Calculated properties

Within HSE06@PBE, the (11-20) facet of wurtzite magnesium selenide (film thickness 8.4 Å) is found to have an electron affinity χ of 3.18 eV.
Within vdW-DF, Si_Ge⁰ (site 2 of 5) in Ge5Si [P3m1, #156] (Ge-rich environment, 24 atoms per supercell) (remark: doubtful: it includes the strain energy of another functional's geometry) is found to have an E_f of -0.68 eV.
Within DFT-PBEsol, Pb_Mg in MgSc2Ga2 [P4/mbm, #127] (on 1 of 6 sublattice sites) is found to have a ΔE_sub of -0.15 eV.
The (111) facet of Al3Ag [Pm-3m, #221] (film thickness 9.3 Å) was studied in DFT-PBE (remark: doubtful: it includes the strain energy of another functional's geometry), where its specific surface energy equals 0.54 J/m2.
niobium dioxide [P6_3/mmc, #194] was studied in DFT (LDA), where its electronic DOS in a window of about ±0.2 eV centered on the Fermi energy equals 0.725 states/eV per atom.
Within PBE+D3(BJ), In5GaTe3Se3 [Cm] (remark: doubtful: the gap is so narrow that the bands may be inverted) is found to have a hole effective mass (harmonic mean over directions) of 0.082 m0.
In2Al5GaAs8 [Imm2, #44] was studied in DFT-PBEsol, where its formation enthalpy equals -0.34 eV atom⁻¹.
The (001) facet of orthorhombic TiNiSi (film thickness 10.5 Å) was studied in DFT (LDA) (remark: doubtful: it includes the strain energy of another functional's geometry), where its specific surface energy equals 3.04 J/m2.
Within revPBE, the (11-20) facet of CsRbSnF6 [P3m1, #156] (film thickness 9.3 Å) is found to have a valence band maximum below the vacuum level of 7.82 eV.
Within DFT-PBE, digallium pentatelluride [I4/m, #87] (remark: doubtful: it includes the strain energy of another functional's geometry) is found to have a formation enthalpy of -0.22 eV atom⁻¹.
Zn_Si (next to 6 Si, 2 Ta, 1 Ti and 3 W) in TiW2TaSi4 [Pmm2, #25] (x_Zn = 12.5%) was studied in DFT-PBE, where its electronic DOS in a window of about ±0.4 eV centered on the Fermi energy equals 0.517 states/eV per atom.
SnPBr [Cm, #8] was studied in DFT-PBEsol, where its formation enthalpy equals -0.20 eV atom⁻¹.
Sn2Ge3SeTe4 [Cm] was studied in DFT-r2SCAN (remark: doubtful: the gap is so narrow that the bands may be inverted), where its hole effective mass (harmonic mean over directions) equals 0.119 m0.
Within DFT-r2SCAN, Mo_Ta in C15 Be2Ta (on 1 of 8 sublattice sites) is found to have a lattice constant a of 6.484 angstrom, a mean distance between the dopant and its 16 nearest neighbours of 2.697 angstrom and a per-atom volume change ΔV/V0 of -1.202 %.
Ti2RuAl [P4/mmm, #123] was studied in MACE-MPA-0 (machine-learned potential) (remark: without LO-TO splitting), where its highest Γ-point phonon frequency equals 299 cm⁻¹.
The (100) facet of Ba2CuO3 [Immm, #71] (film thickness 7.6 Å) was studied in DFT-PBEsol, where its work function φ equals 1.93 eV.
Within r2SCAN+D3(BJ), Sn3SiO8 [C2/m, #12] is found to have a cell volume per atom of 10.8 Å³ per atom.
Within DFT-PBE, Al3As2Sb [Imm2, #44] is found to have a lattice constant a of 4.168 angstrom, a b of 12.50 angstrom, a lattice parameter c of 5.893 angstrom, a density ρ of 3.812 g/cm³, an average nearest-neighbor distance of 2.515 angstrom and an average distance d_avg from Al to the 4 nearest atoms of 2.555 angstrom.
PtAgCuZn [Pmm2] was studied in r2SCAN+SOC, where its electronic DOS in a window of about ±0.4 eV centered on the Fermi energy equals 0.307 states/eV per atom.
Within DFT-PBE, rock-salt sodium fluoride is found to have a lattice constant a of 4.701 angstrom, a density ρ of 2.684 g/cm³, an average nearest-neighbor distance of 2.351 angstrom and an average distance d_avg from Na to the 6 nearest atoms of 2.351 angstrom. Experimentally, it has a = 4.62 Å (cubic) and a density of 2785 kg/m³ (rock salt).
Ru_Ta in TaNbO5 [Pmc2_1, #26] (on 1 of 4 sublattice sites) was studied in DFT-PBEsol, where its total magnetic moment per cell equals 1.002 μB and its maximum atom-resolved spin moment equals 0.572 μB.
The (010) facet of TiW [Cmmm, #65] (film thickness 9.1 Å) was studied in DFT-PBEsol, where its calculated E_gap equals 0.00 eV.
The (100) facet of MnP-type platinum silicide (film thickness 11.3 Å) was studied in PET-OMAD-S (machine-learned potential), where its specific surface energy equals 1.63 J/m2.
Within DFT-PBEsol, the (100) facet of PdNiSi2 [Pmn2_1, #31] (film thickness 10.2 Å) is found to have an average nearest-neighbor distance of 2.297 angstrom, a separation of the film's two opposite outermost atomic planes of 8.384 angstrom and a smallest interatomic separation of 2.204 angstrom.